hybrid DFT (HSE06) predicts that Fe_C in 3C-silicon carbide (remark: this method missed its lab check on levels) has a zero-phonon line energy E_ZPL for capture of a hole by the defect with charge +1 of 1.16 eV, a Franck–Condon shift for hole capture at charge +1 of 0.51 eV, an average phonon energy ⟨ħω⟩ for hole trapping at a defect of charge +1 of 64 meV, a lower bound to the Huang-Rhys S factor for hole capture at a centre in charge state +1 of 7.9, a classical barrier for nonradiative hole capture in charge state +1 of 0.21 eV and a photoluminescence peak energy for radiative recombination of a valence-band hole with the defect in charge state +1 of 0.65 eV.